hexagonal Ag$_{6}$Al$_{4}$Y (P$\bar{6}$m2), neutral aluminum vacancy (V$_{\mathrm{Al}}$) (10-fold site), 33-atom cell / LDA / density of states within about 0.4 eV of the Fermi energy: 0.406 states/eV per atom
tetragonal Bi$_{2}$CaRh (P4/nmm), lead-for-bismuth substitution (Pb$_{\mathrm{Bi}}$) (8-fold site), 1 in 16 / PBEsol / density of states within about 0.4 eV of the Fermi energy: 0.585 states/eV per atom
tetragonal CaPd$_{4}$Sb$_{3}$Sr$_{2}$ (P$\bar{4}$m2), neutral antimony vacancy (V$_{\mathrm{Sb}}$) (5-fold site), 30-atom cell / r2SCAN / density of states within about 0.4 eV of the Fermi energy: 0.435 states/eV per atom
monoclinic Al$_{8}$Ni$_{3}$ (C2/m), neutral aluminum vacancy (V$_{\mathrm{Al}}$) (site 4 of 4), 33-atom cell / LDA / density of states within about 0.4 eV of the Fermi energy: 0.477 states/eV per atom
orthorhombic AuCu$_{3}$Sn$_{4}$Sr$_{2}$ (C222), calcium-for-strontium substitution (Ca$_{\mathrm{Sr}}$), 1 in 6 / r2SCAN / density of states within about 0.4 eV of the Fermi energy: 0.381 states/eV per atom
NbW3S7Se (P3m1), P substituting for S (site 6 of 7), 1 in 21 / rev-vdW-DF2 / density of states within about 0.4 eV of the Fermi energy: 0.311 states/eV per atom
orthorhombic MgPPt (Pmc2$_{1}$), boron-for-phosphorus substitution (B$_{\mathrm{P}}$) (site 1 of 2), 1 in 8 / HSE06 / density of states within about 0.4 eV of the Fermi energy: 0.171 states/eV per atom
tetragonal GaTi$_{2}$ (I4/mmm), neutral gallium on the titanium site (Ga$_{\mathrm{Ti}}$), 27-atom cell / HSE06 / density of states within about 0.4 eV of the Fermi energy: 0.409 states/eV per atom
D019 Co$_{3}$Mo, cadmium-for-molybdenum substitution (Cd$_{\mathrm{Mo}}$), 1 in 6 / HSE06 (remark: doubtful: the cell isn't fully relaxed) / density of states within about 0.4 eV of the Fermi energy: 0.473 states/eV per atom / spin polarisation near the Fermi level: 3.71 % / cell spin magnetic moment: 34.27 μB / maximum local spin moment: 2.090 μB
monoclinic AuMnSe$_{4}$ (P2/m) / optB88-vdW / density of states within about 0.4 eV of the Fermi energy: 0.403 states/eV per atom / spin polarisation near the Fermi level: -54.22 % / maximum local spin moment: 2.145 μB
Fe3CoPtNi3 (P4mm), Li substituting for Ni (next to 4 Fe, 4 Ni and 4 Pt), 1 in 12 / r2SCAN / density of states within about 0.4 eV of the Fermi energy: 0.678 states/eV per atom / spin polarisation near the Fermi level: -57.46 % / cell spin magnetic moment: 50.35 μB / maximum local spin moment: 3.064 μB
tetragonal Sn$_{9}$SrY$_{2}$ (P4/mmm), indium-for-tin substitution (In$_{\mathrm{Sn}}$) (site 1 of 4), 1 in 18 / HSE06 / density of states within about 0.4 eV of the Fermi energy: 0.395 states/eV per atom
tetragonal Ga$_{2}$LaPd$_{5}$Y (P4/mmm), neutral lanthanum on the yttrium site (La$_{\mathrm{Y}}$), 36-atom cell / r2SCAN+rVV10+SOC / density of states within about 0.4 eV of the Fermi energy: 0.488 states/eV per atom
orthorhombic Al$_{3}$Ta$_{5}$ (Fmmm), neutral aluminum vacancy (V$_{\mathrm{Al}}$) (9-fold site), 32-atom cell / HSE06 / density of states within about 0.4 eV of the Fermi energy: 0.405 states/eV per atom
Ni4CuIn (F-43m), neutral In-on-Ni antisite, 24-atom cell / LDA (remark: not the ground state; doubtful) / density of states within about 0.4 eV of the Fermi energy: 0.961 states/eV per atom
tetragonal Ca$_{2}$InPd (P4/mmm), mercury-for-indium substitution (Hg$_{\mathrm{In}}$), 1 in 8 / PBEsol / density of states within about 0.4 eV of the Fermi energy: 0.519 states/eV per atom
cubic AgIn$_{2}$ (Fm$\bar{3}$m), neutral indium vacancy (V$_{\mathrm{In}}$), 24-atom cell / LDA / density of states within about 0.4 eV of the Fermi energy: 0.374 states/eV per atom
InSn3 (I4/mmm) / LDA / density of states within about 0.4 eV of the Fermi energy: 0.502 states/eV per atom
CaAu6Ga2 (P-31m), neutral Ga vacancy, 27-atom cell / mTASK / density of states within about 0.4 eV of the Fermi energy: 0.313 states/eV per atom
orthorhombic Al$_{4}$Co$_{2}$CuNi (Pmm2), iridium-for-cobalt substitution (Ir$_{\mathrm{Co}}$) (site 1 of 2), 1 in 8 / PBEsol / density of states within about 0.4 eV of the Fermi energy: 0.404 states/eV per atom
tetragonal Ir$_{2}$NbTiY (I$\bar{4}$m2), platinum-for-iridium substitution (Pt$_{\mathrm{Ir}}$), 1 in 10 / HSE06 / density of states within about 0.4 eV of the Fermi energy: 0.520 states/eV per atom
rhombohedral C$_{4}$MoTi$_{2}$Zr (R3m), neutral molybdenum on the zirconium site (Mo$_{\mathrm{Zr}}$), 32-atom cell / BLYP / density of states within about 0.4 eV of the Fermi energy: 0.334 states/eV per atom
Sn3Ge4 (P-1) / LDA / density of states within about 0.4 eV of the Fermi energy: 0.080 states/eV per atom
Ir4Al3Sn3 (P2/m) / HSE06 / density of states within about 0.4 eV of the Fermi energy: 0.238 states/eV per atom
triclinic Ca$_{4}$Cu (P$\bar{1}$), neutral boron interstitial (B$_{\mathrm{i}}$), 30-atom cell / PBEsol / density of states within about 0.4 eV of the Fermi energy: 1.007 states/eV per atom
tetragonal GaNi$_{5}$Se$_{8}$ (I$\bar{4}$m2), nitrogen-for-selenium substitution (N$_{\mathrm{Se}}$) (next to 1 Ga and 3 Ni), 1 in 16 / AM05 / density of states within about 0.4 eV of the Fermi energy: 0.624 states/eV per atom
monoclinic GaIn$_{6}$Sn$_{2}$ (C2/m) / r2SCAN+D3(BJ)-ATM / density of states within about 0.4 eV of the Fermi energy: 0.431 states/eV per atom
tetragonal Si$_{3}$SrZn$_{4}$ (P4/mmm) / LDA / density of states within about 0.4 eV of the Fermi energy: 0.223 states/eV per atom
orthorhombic Co$_{5}$Cr$_{3}$ (Cmmm) / LDA / density of states within about 0.4 eV of the Fermi energy: 1.579 states/eV per atom / maximum local spin moment: 0.000 μB
monoclinic AgAu$_{4}$In (P2/m) / GAM / density of states within about 0.4 eV of the Fermi energy: 0.280 states/eV per atom
hexagonal In$_{2}$RhY$_{6}$ (P$\bar{6}$2m), neutral yttrium vacancy (V$_{\mathrm{Y}}$) (14-fold site), 27-atom cell / HSE06 / density of states within about 0.4 eV of the Fermi energy: 0.872 states/eV per atom
Cu3Au-type InPt$_{3}$, molybdenum-for-indium substitution (Mo$_{\mathrm{In}}$), 1 in 8 / r2SCAN / density of states within about 0.4 eV of the Fermi energy: 0.570 states/eV per atom